{"formula": "potassium tantalate", "sg": "Cmmm, No. 65", "case": "neutral hydrogen at an interstitial site (Hᵢ), 30-atom supercell, referenced to the pure elements", "xc": "BEEF-vdW", "remark": "doubtful: it includes the strain energy of another functional's geometry", "formation energy [eV]": 1.44}
{"formula": "Sn₂PtFeNb₂", "sg": "I4̄2d, No. 122", "case": "neutral niobium-on-iron antisite (Nb_{Fe}), 24-atom supercell, referenced to the pure elements", "xc": "r2SCAN meta-GGA", "formation energy [eV]": 3.22}
{"formula": "AlCr₂B₂ MAB phase", "case": "vanadium dopant on a chromium site, 10% V doping", "xc": "rev-vdW-DF2", "N(E) within ~0.4 eV of EF [states/eV per atom]": 0.652}
{"formula": "ZnCuHfMg", "sg": "F4̄3m, No. 216", "case": "(110) surface plane, t_film = 6.7 Å", "xc": "r2SCAN+SOC", "N(E) within ~0.2 eV of EF [states/eV per atom]": 0.713}
{"formula": "Fr2KAlCl6", "sg": "Fm-3m", "case": "Na substituting for K, 1 in 4", "xc": "mBEEF", "remark": "doubtful: it includes the strain energy of another functional's geometry", "substitution energy E_sub [eV]": 0.64}
{"formula": "AlRu₃IrTa₃", "sg": "I4mm, No. 107", "xc": "PET-OMat-S (machine-learned potential)", "Voigt–Reuss–Hill shear modulus [GPa]": 73.65, "Young's modulus (Voigt–Reuss–Hill average) [GPa]": 199.7, "max. Γ phonon freq. (computed cell) [cm-1]": 340.5, "Hill-averaged Poisson ratio": 0.356, "longitudinal wave velocity of the polycrystalline aggregate [km s⁻¹]": 4.801, "polycrystalline transverse sound velocity [km s⁻¹]": 2.271}
{"formula": "Sn₂TaS₄Se₂", "sg": "Cm, No. 8", "xc": "rVV10", "formation energy [eV per atom]": -0.59}
{"formula": "Ca2Zn2Bi3", "sg": "P-1", "case": "Pb substituting for Bi (next to 1 Bi, 6 Ca and 1 Zn), 1 in 12", "xc": "DFT (PBEsol)", "substitution energy E_sub [eV]": 0.36}
{"formula": "MnBa₂Te₃", "sg": "Pnma, No. 62", "xc": "WC", "remark": "not the ground state", "highest spin moment of any atom [Bohr magnetons]": 4.359}
{"formula": "CaTi2O4-type magnesium aluminate", "case": "zirconium dopant on a magnesium site (Zr_{Mg}), 1 in every 6 substituted", "xc": "r2SCAN+D3(BJ)", "net spin magnetisation per cell [Bohr magnetons]": 0.000, "highest spin moment of any atom [Bohr magnetons]": 0.043}
{"formula": "CoMo₅Ta₆", "sg": "Immm, No. 71", "xc": "DFT (PBEsol)", "formation energy [eV per atom]": -0.18}
{"formula": "PdTaTiHf", "sg": "P4mm, No. 99", "case": "(110) surface plane, t_film = 11.4 Å", "xc": "WC", "N(E) within ~0.2 eV of EF [states/eV per atom]": 1.182}
{"formula": "Ti₂Hf₂SSe₇", "sg": "P3m1, No. 156", "case": "neutral titanium-on-hafnium antisite (Ti_{Hf}) (next to 3 S and 3 Se), 36-site supercell", "xc": "r2SCAN+rVV10", "N(E) within ~0.4 eV of EF [states/eV per atom]": 0.221}
{"formula": "Pt3Cu16Au2Zn3", "sg": "C2", "case": "far pair", "xc": "AM05", "N(E) within ~0.4 eV of EF [states/eV per atom]": 0.342}
{"formula": "HfTa2SnSe8", "sg": "P2/m", "xc": "r2SCAN+D3(BJ)", "avg. interlayer spacing [angstrom]": 6.135}
{"formula": "Al₅RuTi", "sg": "P4/mmm, No. 123", "case": "niobium dopant on a titanium site (Nb_{Ti}), 1 in every 4 substituted", "xc": "r2SCAN+SOC", "substitution energy E_sub [eV]": 0.27}
{"formula": "Si₅C₃", "sg": "P3m1, No. 156", "case": "(112̄0) surface plane, t_film = 7.9 Å", "xc": "DFT (PBEsol)", "workfunction [eV]": 4.83}
{"formula": "copper sulfate", "sg": "P2₁/m, No. 11", "case": "nanosheet, 2 layers thick", "xc": "HISS", "remark": "not the ground state; doubtful", "effective mass of electrons [mₑ]": 3.28}
{"formula": "GaCu₂AsSe₄", "sg": "I4̄2m, No. 121", "case": "(100) surface plane, t_film = 14.2 Å", "xc": "r2SCAN+D3(BJ)+SOC", "remark": "doubtful: it includes the strain energy of another functional's geometry", "surface energy per unit area [J m-2]": 0.66}
{"formula": "calcium scandate", "sg": "Cmcm, No. 63", "case": "sodium dopant on a calcium site (Na_{Ca}), 1 in every 6 substituted", "xc": "r2SCAN meta-GGA", "substitution energy E_sub [eV]": 4.98}
{"formula": "MoW₃Nb₃", "sg": "Cm, No. 8", "xc": "BEEF-vdW", "N(E) within ~0.4 eV of EF [states/eV per atom]": 0.631}
{"formula": "Rb2CaH4", "sg": "I4/mmm", "xc": "r2SCAN+rVV10", "effective mass of electrons [mₑ]": 0.77}
{"formula": "In4Se3S", "case": "neutral In vacancy (site 3 of 8) in a sheet, 32-atom cell", "xc": "PBEsol+D3", "remark": "doubtful: the cells may differ in a second way, such as a distortion that only some of them made, so their differences needn't come from the stated change", "net spin magnetisation per cell [Bohr magnetons]": 0.332, "highest spin moment of any atom [Bohr magnetons]": 0.065}
{"formula": "2H delafossite copper aluminum oxide", "case": "platinum dopant on an aluminum site (Pt_{Al}), 1 in every 8 substituted", "xc": "DFT (PBEsol)", "remark": "doubtful: the cell's symmetry or starting geometry may have kept it from a lower structure", "calculated ε(lowest unoccupied) − ε(highest occupied) [eV]": 0.000}
{"formula": "hexagonal niobium diboride", "case": "indium dopant on a niobium site (In_{Nb}), 1 in every 8 substituted", "xc": "TM", "N(E) within ~0.4 eV of EF [states/eV per atom]": 0.349}
{"formula": "LiH₂N", "case": "neutral vacant lithium site (Va_{Li}) in a sheet, 48-site supercell", "xc": "r2SCAN meta-GGA", "remark": "doubtful: the result may have an error that comes from the set-up or the analysis", "highest spin moment of any atom [Bohr magnetons]": 0.051}
{"formula": "Mg14InBi", "sg": "P-6m2", "case": "neutral He interstitial, 48-atom cell, from the pure elements", "xc": "DFT (PBEsol)", "formation energy [eV]": 1.67}
{"formula": "Mg2GeO4", "sg": "Pbam", "case": "(010) surface, 9.0 Å film", "xc": "DFT-LDA", "remark": "doubtful: it includes the strain energy of another functional's geometry", "surface energy per unit area [J m-2]": 1.50}
{"formula": "Bi₂CsF₇", "sg": "Cmmm, No. 65", "case": "(100) surface plane, t_film = 10.9 Å", "xc": "r2SCAN meta-GGA", "surface energy per unit area [J m-2]": 0.29}
{"formula": "RuLaBa₂O₆", "sg": "R3̄, No. 148", "case": "titanium dopant on a lanthanum site (Ti_{La}), 1 in every 4 substituted", "xc": "r2SCAN meta-GGA", "remark": "not the ground state", "substitution energy E_sub [eV]": 0.72}
{"formula": "SnGe₂Se₂Te", "sg": "Cmc2₁, No. 36", "case": "(110) surface plane, t_film = 11.4 Å", "xc": "SCAN", "remark": "doubtful: it includes the strain energy of another functional's geometry", "surface energy per unit area [J m-2]": 0.11}
{"formula": "Cd₂K₂STe₂", "sg": "C2/m, No. 12", "case": "chlorine dopant on a sulfur site (Cl_{S}), 1 in every 4 substituted", "xc": "r2SCAN meta-GGA", "substitution energy E_sub [eV]": 0.20}